Relaxed structures from a DFT study of W on Si's site at the Si core of the Frank partial of vacancy type in SiC (P63mc)

They can include metastable forms and reference structures, such as a clean host or a free molecule. Learned potentials proposed many of the starting structures, and made any amorphous part.

The defect in the dipole's cell (C360Si359W, charge +2), relaxed in r2SCAN:
720
Lattice="15.9459 -19.0004 0.0069 16.0182 19.0004 0.1043 0 0 12.3107" pbc="T T T"
C 15.934 -9.073 0.031
Si 19.471 -8.436 0.049
C 21.251 -8.997 0.052
C 14.194 -6.487 0.05
C 19.478 -6.548 0.072
Si 15.979 -5.929 0.069
Si 21.231 -5.872 0.075
C 16.029 -4.059 0.105
C 21.248 -4.002 0.094
C 10.708 -3.705 0.068
Si 17.79 -3.439 0.11
Si 12.548 -3.335 0.104
C 8.99 2.864 0.12
Si 21.241 3.999 0.148
C 10.689 5.602 0.117
Si 7.119 5.744 0.067
C 16.01 5.929 0.124
C 21.275 5.854 0.105
Si 12.457 6.37 0.12
Si 17.768 6.572 0.115
C 7.126 7.652 0.065
C 12.467 8.25 0.098
C 17.768 8.464 0.091
Si 10.658 8.673 0.088
Si 15.991 9.074 0.092
C 10.661 10.558 0.067
C 17.871 -1.565 0.15
C 12.691 -1.51 0.187
Si 10.98 -0.87 0.236
Si 16.129 -0.936 0.161
Si 21.341 -0.92 0.151
C 16.126 0.929 0.193
Si 14.388 1.55 0.208
Si 19.526 1.554 0.221
C 14.294 3.409 0.163
C 19.492 3.423 0.155
Si 10.735 3.743 0.155
Si 16.03 4.056 0.153
C 11.044 0.918 0.295
C 21.27 0.912 0.3
Si 9.224 1.024 0.399
Si 6.36 0.233 1.224
C 4.493 -0.355 1.347
C 7.997 -3.314 1.407
C 2.626 -2.9 1.446
Si 4.459 -2.304 1.419
Si 0.806 0.329 1.429
C 25.258 0.453 1.35
C 16.785 -16.751 1.471
C 18.618 -14.199 1.52
C 13.233 -14.034 1.5
Si 15.036 -13.481 1.515
Si 20.409 -13.517 1.548
C 15.041 -11.568 1.542
C 9.729 -11.09 1.519
Si 13.287 -10.815 1.537
C 7.943 -8.381 1.501
Si 11.513 -8.141 1.539
C 6.163 -5.67 1.477
Si 7.969 -5.219 1.462
Si 24.222 -1.118 1.545
C 30.898 -0.307 1.545
Si 27.168 0.557 1.518
C 6.35 2.285 1.48
Si 2.673 2.882 1.47
C 20.4 -11.589 1.574
Si 18.608 -10.995 1.562
C 18.597 -9.096 1.581
C 13.264 -8.927 1.555
C 23.923 -8.75 1.601
Si 16.829 -8.456 1.577
Si 22.116 -8.31 1.596
C 16.842 -6.567 1.604
C 22.116 -6.439 1.61
C 11.518 -6.262 1.557
Si 18.606 -5.939 1.614
Si 13.338 -5.829 1.592
Si 23.861 -5.72 1.602
C 18.644 -4.065 1.642
C 13.397 -3.982 1.639
C 23.842 -3.895 1.598
Si 15.18 -3.418 1.65
Si 20.389 -3.409 1.643
Si 9.816 -3.008 1.61
Si 25.494 -2.988 1.597
C 29.116 -2.951 1.578
C 27.364 2.531 1.562
Si 29.194 3.039 1.582
Si 8.04 3.307 1.633
Si 23.868 3.814 1.583
C 8.029 5.217 1.619
C 23.932 5.653 1.587
Si 25.749 6.021 1.608
Si 9.777 6.093 1.647
Si 20.41 6.514 1.642
C 9.795 7.978 1.629
Si 7.981 8.369 1.606
C 15.123 8.421 1.635
C 20.417 8.394 1.621
Si 23.991 8.734 1.608
Si 13.328 8.933 1.632
Si 18.653 9.079 1.625
C 13.318 10.836 1.61
C 18.641 10.978 1.607
Si 11.509 11.285 1.604
Si 22.2 11.421 1.602
Si 16.858 11.63 1.605
C 11.494 13.206 1.591
C 16.84 13.555 1.585
Si 13.22 14.062 1.588
Si 18.64 14.174 1.578
Si 14.98 16.746 1.559
C 15.277 -1.554 1.698
C 20.486 -1.546 1.684
Si 13.549 -0.915 1.724
Si 18.724 -0.939 1.694
Si 16.955 1.562 1.732
C 11.68 3.32 1.706
C 16.895 3.438 1.695
C 22.09 3.362 1.687
Si 13.41 3.988 1.697
Si 18.637 4.058 1.69
C 13.372 5.839 1.663
C 18.64 5.933 1.657
Si 15.124 6.534 1.659
C 9.949 -1.178 1.804
C 13.569 0.926 1.757
C 18.696 0.927 1.751
Si 11.829 1.506 1.809
Si 22.157 1.519 1.874
C 8.764 -0.068 2.048
C 7.282 -0.557 2.613
Si 24.467 1.278 2.836
Si 7.181 -2.507 2.901
Si 3.572 0.308 2.918
C 14.04 -16.688 3.005
Si 15.879 -16.091 3.015
C 15.913 -14.171 3.047
Si 12.382 -13.288 3.046
Si 8.845 -7.842 3.04
C 8.831 -5.945 3.019
Si 5.312 -4.944 3.008
C 5.344 -3.001 2.969
C 1.718 -0.323 2.958
C 28.063 -0.266 3.042
C 3.587 2.238 3
Si 5.408 2.909 3.027
Si 17.716 -13.553 3.063
C 17.716 -11.636 3.093
C 12.382 -11.38 3.07
Si 15.943 -10.966 3.088
Si 21.264 -10.887 3.122
Si 10.637 -10.558 3.061
C 15.934 -9.073 3.109
C 21.251 -8.998 3.13
C 10.599 -8.672 3.071
Si 14.177 -8.362 3.101
Si 19.471 -8.436 3.127
Si 24.796 -8.049 3.141
C 14.194 -6.487 3.128
C 19.479 -6.548 3.149
C 24.798 -6.174 3.138
Si 15.979 -5.929 3.146
Si 10.66 -5.567 3.095
Si 26.518 -5.282 3.137
C 10.708 -3.705 3.145
Si 22.985 -3.324 3.137
C 26.492 -3.344 3.129
Si 28.154 -2.35 3.106
C 23.153 -1.423 3.11
Si 29.968 0.364 3.079
C 24.693 3.094 3.092
Si 26.536 3.341 3.118
C 5.383 4.871 3.08
C 26.599 5.254 3.136
Si 7.118 5.744 3.145
Si 23.068 6.34 3.139
C 7.126 7.652 3.143
C 23.075 8.21 3.145
C 10.661 10.558 3.144
C 21.302 10.851 3.143
C 15.974 10.98 3.148
Si 14.175 11.542 3.146
Si 19.537 11.589 3.142
C 14.148 13.488 3.128
C 19.527 13.509 3.121
Si 15.93 14.183 3.121
C 15.901 16.117 3.1
Si 17.731 16.751 3.087
Si 21.232 -5.871 3.152
C 16.029 -4.059 3.183
C 21.251 -4.001 3.172
Si 17.79 -3.439 3.188
Si 12.547 -3.335 3.182
C 17.871 -1.565 3.228
Si 16.129 -0.936 3.239
Si 21.353 -0.917 3.227
C 8.99 2.864 3.198
C 14.294 3.409 3.241
C 19.491 3.423 3.232
Si 10.735 3.743 3.233
Si 21.241 3.997 3.223
Si 16.03 4.056 3.231
C 10.689 5.602 3.195
C 16.01 5.929 3.201
C 21.274 5.855 3.182
Si 12.457 6.37 3.198
Si 17.768 6.572 3.193
C 12.467 8.25 3.175
C 17.768 8.464 3.169
Si 10.658 8.674 3.166
Si 21.318 8.963 3.155
Si 15.991 9.075 3.169
C 12.691 -1.51 3.265
Si 10.98 -0.87 3.314
C 16.126 0.929 3.271
Si 14.388 1.55 3.286
Si 19.535 1.553 3.298
C 11.044 0.918 3.373
C 21.278 0.915 3.376
Si 9.224 1.024 3.477
Si 6.359 0.233 4.301
C 4.492 -0.355 4.424
C 25.254 0.459 4.415
C 16.781 -16.751 4.547
Si 7.969 -5.219 4.54
C 7.997 -3.314 4.484
C 2.625 -2.9 4.524
Si 4.458 -2.304 4.497
Si 0.793 0.328 4.504
Si 2.669 2.881 4.547
C 18.617 -14.2 4.598
C 13.231 -14.034 4.578
Si 15.033 -13.482 4.59
Si 20.408 -13.518 4.626
C 15.04 -11.568 4.62
C 9.729 -11.092 4.595
Si 18.608 -10.996 4.639
Si 13.286 -10.816 4.614
C 13.264 -8.928 4.632
C 7.943 -8.381 4.579
Si 11.513 -8.141 4.616
C 11.518 -6.262 4.634
C 6.163 -5.67 4.554
C 29.106 -2.933 4.649
Si 24.225 -1.112 4.615
C 30.888 -0.304 4.619
Si 27.176 0.545 4.555
C 6.35 2.285 4.557
C 27.362 2.527 4.637
Si 14.972 16.754 4.635
C 20.4 -11.589 4.652
C 18.597 -9.097 4.659
C 23.923 -8.75 4.678
Si 16.828 -8.456 4.655
Si 22.116 -8.31 4.673
C 16.842 -6.567 4.682
C 22.116 -6.44 4.688
Si 18.607 -5.939 4.691
Si 13.338 -5.829 4.669
Si 23.862 -5.719 4.678
C 18.644 -4.065 4.72
C 13.397 -3.982 4.716
C 23.843 -3.895 4.674
Si 15.18 -3.418 4.727
Si 20.391 -3.408 4.719
Si 9.816 -3.008 4.688
Si 25.494 -2.985 4.67
Si 29.188 3.036 4.652
Si 8.04 3.307 4.711
Si 23.868 3.811 4.652
C 8.029 5.217 4.696
C 23.93 5.653 4.664
C 13.372 5.839 4.741
C 18.64 5.933 4.735
Si 25.749 6.017 4.678
Si 9.777 6.093 4.725
Si 15.124 6.534 4.736
Si 20.41 6.515 4.719
C 9.795 7.978 4.707
Si 7.981 8.369 4.684
C 15.123 8.421 4.713
C 20.416 8.395 4.698
Si 23.992 8.733 4.685
Si 13.328 8.934 4.71
Si 18.653 9.079 4.703
C 13.318 10.836 4.687
C 18.64 10.978 4.684
Si 11.509 11.288 4.68
Si 22.2 11.421 4.68
Si 16.858 11.631 4.683
C 11.494 13.209 4.668
C 16.84 13.556 4.663
Si 13.215 14.077 4.661
Si 18.639 14.174 4.655
C 15.277 -1.554 4.775
C 20.489 -1.545 4.758
Si 13.549 -0.915 4.802
Si 18.726 -0.939 4.77
C 13.57 0.926 4.835
C 18.697 0.927 4.826
Si 16.956 1.562 4.808
C 11.68 3.32 4.784
C 16.895 3.438 4.773
C 22.088 3.364 4.764
Si 13.41 3.988 4.775
Si 18.636 4.058 4.767
C 9.949 -1.178 4.882
Si 11.829 1.506 4.886
Si 22.155 1.521 4.951
C 8.764 -0.068 5.125
C 7.282 -0.557 5.69
Si 24.456 1.282 5.882
C 5.344 -3.001 6.046
Si 7.181 -2.507 5.979
C 1.715 -0.323 6.033
Si 3.571 0.308 5.995
C 14.038 -16.687 6.083
Si 15.878 -16.091 6.09
C 15.912 -14.17 6.125
Si 17.716 -13.553 6.139
Si 12.381 -13.287 6.119
C 12.382 -11.38 6.148
Si 10.636 -10.559 6.136
C 10.599 -8.673 6.148
Si 8.845 -7.842 6.117
C 8.831 -5.945 6.096
Si 5.312 -4.944 6.085
C 28.054 -0.262 6.123
C 3.587 2.238 6.077
Si 5.408 2.909 6.104
C 17.716 -11.636 6.171
Si 15.943 -10.966 6.164
Si 21.264 -10.887 6.199
C 15.934 -9.073 6.186
C 21.251 -8.998 6.207
Si 14.177 -8.363 6.178
Si 19.471 -8.436 6.204
Si 24.796 -8.049 6.218
C 14.194 -6.487 6.206
C 19.479 -6.548 6.227
C 24.798 -6.175 6.216
Si 15.979 -5.929 6.224
Si 21.232 -5.871 6.229
Si 10.66 -5.567 6.173
Si 26.518 -5.282 6.211
C 21.25 -4.002 6.249
C 10.708 -3.705 6.223
Si 22.984 -3.325 6.21
C 26.491 -3.344 6.207
Si 28.15 -2.345 6.179
C 23.151 -1.425 6.184
Si 29.961 0.366 6.151
C 24.692 3.095 6.166
Si 26.533 3.345 6.175
C 5.383 4.871 6.157
C 26.598 5.255 6.21
Si 7.118 5.744 6.222
Si 23.069 6.339 6.214
C 7.126 7.652 6.22
C 23.075 8.209 6.223
C 17.768 8.464 6.246
Si 10.658 8.673 6.243
Si 21.318 8.962 6.233
Si 15.991 9.075 6.247
C 10.661 10.558 6.221
C 21.303 10.851 6.221
C 15.974 10.98 6.225
Si 14.175 11.542 6.22
Si 19.537 11.589 6.219
C 14.147 13.489 6.2
C 19.527 13.509 6.198
Si 15.929 14.184 6.197
C 15.899 16.119 6.177
Si 17.729 16.751 6.164
C 16.029 -4.059 6.26
Si 17.79 -3.439 6.265
Si 12.547 -3.335 6.259
C 17.871 -1.565 6.304
C 12.691 -1.51 6.342
Si 16.129 -0.936 6.316
Si 21.351 -0.919 6.302
C 16.127 0.929 6.348
C 8.99 2.864 6.276
C 14.295 3.409 6.319
C 19.49 3.423 6.31
Si 10.735 3.743 6.31
Si 21.238 4 6.296
Si 16.03 4.056 6.308
C 10.689 5.602 6.272
C 16.011 5.929 6.279
C 21.273 5.856 6.26
Si 12.457 6.37 6.275
Si 17.768 6.572 6.27
C 12.467 8.249 6.253
Si 10.98 -0.87 6.391
Si 14.389 1.55 6.364
Si 19.531 1.553 6.374
C 11.044 0.918 6.45
C 21.273 0.914 6.452
Si 9.224 1.024 6.554
Si 6.36 0.233 7.378
C 4.492 -0.355 7.5
C 25.235 0.459 7.481
C 16.784 -16.75 7.624
C 6.163 -5.67 7.632
Si 7.969 -5.219 7.617
C 7.997 -3.314 7.562
C 2.626 -2.9 7.6
Si 4.459 -2.304 7.574
Si 0.803 0.331 7.581
Si 27.143 0.576 7.59
C 6.35 2.285 7.635
Si 2.673 2.882 7.623
C 18.618 -14.199 7.675
C 13.231 -14.034 7.655
Si 15.035 -13.481 7.666
Si 20.409 -13.517 7.703
C 15.04 -11.568 7.698
C 20.4 -11.589 7.729
C 9.728 -11.091 7.672
Si 18.608 -10.995 7.716
Si 13.286 -10.815 7.69
C 18.597 -9.096 7.736
C 13.264 -8.928 7.71
Si 16.828 -8.456 7.732
C 7.943 -8.381 7.656
Si 11.513 -8.141 7.694
C 11.518 -6.262 7.712
Si 13.338 -5.829 7.747
Si 25.493 -2.989 7.743
C 29.112 -2.944 7.72
Si 24.218 -1.12 7.686
C 30.884 -0.304 7.696
C 27.358 2.536 7.71
Si 29.191 3.041 7.722
Si 23.865 3.811 7.721
C 23.93 5.651 7.743
Si 25.747 6.02 7.748
C 11.494 13.206 7.745
C 16.84 13.556 7.739
Si 13.218 14.061 7.735
Si 18.64 14.174 7.732
Si 14.976 16.749 7.713
C 23.923 -8.75 7.756
Si 22.116 -8.311 7.751
C 16.842 -6.568 7.759
C 22.115 -6.44 7.765
Si 18.606 -5.939 7.769
Si 23.861 -5.722 7.753
C 18.643 -4.065 7.797
C 13.397 -3.982 7.794
C 23.843 -3.897 7.751
Si 15.18 -3.418 7.805
Si 20.389 -3.409 7.795
Si 9.816 -3.008 7.765
C 20.485 -1.546 7.834
Si 18.723 -0.939 7.846
Si 8.04 3.307 7.788
C 22.085 3.365 7.84
Si 18.636 4.058 7.845
C 8.029 5.217 7.774
C 13.372 5.839 7.819
C 18.64 5.933 7.813
Si 9.777 6.093 7.802
Si 15.124 6.534 7.814
Si 20.41 6.514 7.797
C 9.795 7.978 7.784
Si 7.981 8.369 7.761
C 15.123 8.421 7.79
C 20.417 8.394 7.777
Si 23.991 8.733 7.763
Si 13.328 8.933 7.787
Si 18.653 9.079 7.781
C 13.318 10.836 7.763
C 18.641 10.978 7.762
Si 11.509 11.285 7.757
Si 22.2 11.421 7.757
Si 16.858 11.63 7.76
C 15.277 -1.554 7.853
Si 13.549 -0.915 7.879
C 13.569 0.926 7.912
C 18.697 0.927 7.905
Si 16.955 1.562 7.887
C 11.68 3.32 7.861
C 16.896 3.438 7.851
Si 13.41 3.988 7.852
C 9.949 -1.178 7.96
Si 11.829 1.506 7.964
Si 22.133 1.526 8.022
C 8.764 -0.068 8.203
C 7.282 -0.557 8.768
Si 24.418 1.289 8.919
C 5.344 -3.001 9.123
Si 7.181 -2.507 9.056
C 1.72 -0.323 9.109
Si 3.575 0.308 9.072
C 14.047 -16.679 9.159
Si 15.894 -16.083 9.167
C 15.916 -14.167 9.202
Si 17.72 -13.55 9.217
Si 12.384 -13.285 9.195
C 17.717 -11.635 9.249
C 12.382 -11.38 9.226
Si 15.944 -10.965 9.241
Si 10.636 -10.559 9.215
C 10.599 -8.673 9.226
Si 8.845 -7.842 9.195
C 8.831 -5.945 9.174
Si 5.313 -4.944 9.163
C 28.044 -0.27 9.188
Si 30.023 0.389 9.238
C 3.588 2.239 9.154
Si 5.409 2.909 9.182
C 24.69 3.087 9.245
Si 26.518 3.366 9.229
C 5.383 4.871 9.235
Si 17.733 16.75 9.241
Si 21.264 -10.887 9.277
C 15.934 -9.073 9.264
C 21.251 -8.998 9.285
Si 14.177 -8.362 9.256
Si 19.471 -8.437 9.281
Si 24.795 -8.051 9.296
C 14.194 -6.487 9.283
C 19.478 -6.548 9.305
C 24.796 -6.175 9.294
Si 15.979 -5.929 9.301
Si 21.23 -5.873 9.307
Si 10.66 -5.567 9.251
Si 26.515 -5.296 9.291
C 16.029 -4.059 9.338
C 21.247 -4.004 9.326
C 10.708 -3.705 9.301
Si 17.79 -3.439 9.343
Si 12.548 -3.335 9.337
Si 22.979 -3.333 9.284
C 26.488 -3.35 9.285
Si 28.166 -2.437 9.259
C 23.137 -1.432 9.253
C 26.598 5.261 9.287
C 10.689 5.602 9.35
Si 7.119 5.744 9.3
C 21.275 5.854 9.339
Si 23.069 6.339 9.293
Si 17.768 6.572 9.348
C 7.126 7.652 9.298
C 12.467 8.25 9.33
C 23.076 8.209 9.301
C 17.768 8.464 9.324
Si 10.658 8.673 9.32
Si 21.318 8.962 9.311
Si 15.991 9.074 9.324
C 10.661 10.558 9.299
C 21.303 10.851 9.299
C 15.975 10.979 9.303
Si 14.176 11.538 9.298
Si 19.537 11.589 9.297
C 14.148 13.485 9.278
C 19.527 13.509 9.275
Si 15.932 14.181 9.275
C 15.902 16.116 9.253
C 17.871 -1.565 9.382
C 12.691 -1.51 9.42
Si 16.129 -0.936 9.394
Si 21.34 -0.922 9.378
C 16.126 0.929 9.426
Si 14.388 1.55 9.441
C 8.99 2.864 9.353
C 14.294 3.409 9.396
C 19.492 3.422 9.389
Si 10.735 3.743 9.388
Si 21.24 3.999 9.376
Si 16.03 4.056 9.386
C 16.01 5.929 9.357
Si 12.457 6.37 9.353
Si 10.98 -0.87 9.469
C 11.044 0.918 9.528
C 21.277 0.913 9.533
Si 19.528 1.554 9.455
Si 9.224 1.024 9.632
Si 6.361 0.233 10.456
C 25.156 0.44 10.544
C 7.997 -3.314 10.64
C 4.493 -0.355 10.578
C 16.786 -16.749 10.702
C 13.236 -14.027 10.733
Si 15.043 -13.476 10.746
C 7.943 -8.381 10.734
C 6.163 -5.67 10.71
Si 7.969 -5.219 10.695
C 2.626 -2.9 10.678
Si 4.46 -2.304 10.651
Si 0.813 0.33 10.659
W 27.144 0.551 10.744
C 6.35 2.285 10.712
Si 2.675 2.883 10.702
C 18.619 -14.198 10.753
Si 20.41 -13.517 10.781
C 15.042 -11.566 10.775
C 20.401 -11.588 10.807
C 9.729 -11.092 10.751
Si 18.609 -10.995 10.795
Si 13.287 -10.814 10.769
C 18.597 -9.096 10.814
C 13.264 -8.927 10.787
C 23.922 -8.751 10.834
Si 16.828 -8.456 10.81
Si 22.116 -8.31 10.829
Si 11.513 -8.141 10.771
C 16.842 -6.568 10.837
C 22.115 -6.439 10.843
C 11.518 -6.262 10.789
Si 18.606 -5.939 10.847
Si 13.338 -5.829 10.825
Si 23.86 -5.72 10.834
C 23.84 -3.891 10.83
Si 9.816 -3.008 10.843
Si 25.495 -2.991 10.827
C 29.116 -2.952 10.806
Si 24.163 -1.15 10.774
C 30.9 -0.306 10.774
C 27.37 2.578 10.79
Si 29.231 3.057 10.809
Si 23.871 3.809 10.806
C 23.931 5.648 10.82
Si 25.747 6.02 10.834
Si 7.98 8.368 10.839
Si 23.991 8.733 10.841
C 13.319 10.835 10.842
C 18.641 10.977 10.84
Si 11.509 11.282 10.836
Si 22.2 11.421 10.835
Si 16.858 11.629 10.838
C 11.494 13.204 10.824
C 16.84 13.555 10.817
Si 13.222 14.051 10.817
Si 18.64 14.173 10.81
Si 14.984 16.744 10.79
C 18.643 -4.065 10.875
C 13.397 -3.982 10.871
Si 15.18 -3.418 10.883
Si 20.389 -3.41 10.874
C 15.277 -1.554 10.931
C 20.486 -1.546 10.914
Si 18.723 -0.94 10.926
Si 8.041 3.307 10.866
C 11.68 3.32 10.939
C 16.895 3.438 10.929
C 22.091 3.36 10.921
Si 13.41 3.988 10.93
Si 18.636 4.059 10.923
C 8.029 5.217 10.852
C 13.372 5.839 10.896
C 18.64 5.933 10.891
Si 9.777 6.093 10.88
Si 15.124 6.533 10.892
Si 20.41 6.514 10.875
C 9.795 7.978 10.862
C 15.123 8.42 10.868
C 20.417 8.394 10.854
Si 13.328 8.932 10.865
Si 18.653 9.079 10.858
C 9.949 -1.178 11.037
Si 13.549 -0.915 10.957
C 13.569 0.926 10.99
C 18.694 0.927 10.983
Si 11.829 1.506 11.042
Si 16.953 1.562 10.964
Si 22.126 1.527 11.11
C 8.764 -0.068 11.281
C 7.282 -0.557 11.846
Si 7.181 -2.507 12.134
Si 24.442 1.289 12.125
C 14.045 -16.687 12.24
Si 15.892 -16.087 12.25
Si 5.312 -4.944 12.241
C 5.344 -3.001 12.201
C 1.721 -0.323 12.19
Si 3.576 0.308 12.151
C 3.588 2.239 12.233
C 15.915 -14.169 12.28
Si 17.719 -13.551 12.296
Si 12.387 -13.282 12.281
C 17.717 -11.635 12.326
C 12.383 -11.378 12.303
Si 15.944 -10.965 12.321
Si 10.636 -10.559 12.293
C 10.599 -8.673 12.303
Si 14.177 -8.362 12.334
Si 8.845 -7.842 12.273
C 8.831 -5.945 12.252
Si 10.66 -5.567 12.328
C 28.081 -0.315 12.302
Si 30.02 0.371 12.316
Si 5.409 2.909 12.26
C 24.7 3.098 12.322
C 5.383 4.871 12.313
C 15.903 16.116 12.332
Si 17.734 16.75 12.319
Si 21.264 -10.887 12.355
Si 24.795 -8.05 12.374
C 24.796 -6.174 12.371
Si 26.516 -5.293 12.37
Si 22.98 -3.33 12.374
C 26.489 -3.349 12.362
Si 28.169 -2.421 12.351
C 23.142 -1.423 12.351
Si 26.528 3.373 12.378
C 26.602 5.265 12.372
Si 23.07 6.339 12.372
C 23.076 8.209 12.378
Si 21.319 8.962 12.389
C 21.303 10.851 12.376
C 15.975 10.979 12.381
Si 14.176 11.538 12.378
Si 19.537 11.589 12.375
C 14.149 13.484 12.36
C 19.527 13.509 12.353
Si 15.932 14.18 12.353
